Crystal, Symmetry, Case, Method, Remark, Result
clean TiN(100), -, "C atom (in C5H9O2; bonded to 3 H and C; one of 3 alike) of reacted tBuCOOH (split into C5H9O2 (on Ti) and H (on Ti)), coverage 0.86 per nm²", RPBE ΔSCF on r2SCAN+rVV10 geometries, "not checked against measurements; other products may be lower; the hole is probably overscreened in this small cell; a charge-transfer final state, so the main line may lie higher", "core-level C 1s binding-energy shift (relative to C bonded to 3 H and C in gaseous tBuCOOH, a mean over 3 such atoms, after adding the adsorbate-free surface's work function) -2.20 eV"
bare (100)-oriented silicon surface with asymmetric dimers in a primitive (2×2) pattern, -, "C atom (bonded to 3 H and N; one of 8 alike) of intact adsorbed Zr(NMe2)4, coverage 0.85 per nm²", HSE06 ΔSCF on r2SCAN+rVV10 geometries, not checked against measurements, ΔE_B(C 1s) referenced to the mean of 8 C atoms bonded to 3 H and N in gas-phase TDMAZ 0.03 eV
a 4-atom W cluster on bare IrO2(110), -, lowest heaped or upright form, r2SCAN+rVV10, may include a change of the surface itself; the thin slab distorts, "shortest W-W bond length in the cluster 2.39 Å; shortest distance to a surface O atom 1.93 Å; cluster net charge from Bader analysis 3.82 e; μ_spin(cluster), Hirshfeld 0.0 μ_B; cluster–support adhesion energy, E_adh (gas-phase cluster fixed in the adsorbed geometry as reference, positive for binding) 17.58 eV"
wurtzite aluminum nitride, "P6₃mc, No. 186", "complex of B incorporated on the Al sublattice and Si incorporated on the Al sublattice, charge +1, C1 symmetry", r2SCAN meta-GGA, -, average distance between the defect B atom and 3 neighboring N atoms 1.555 Å; average distance between the defect Si atom and 2 neighboring N atoms 1.752 Å; total spin moment m_spin 0 μ_B